r2SCAN with HSE06 band edges gives O vacancy in Sr2PO3N [Pnma] (site 8d at 0.23 0.53 0.33) (remark: further charges may be stable) a unpaired electrons (charge +2) of 0.00, a unpaired electrons (charge +1) of 1, a unpaired electrons (charge 0) of 0.00 and a unpaired electrons (charge -2) of 0.00.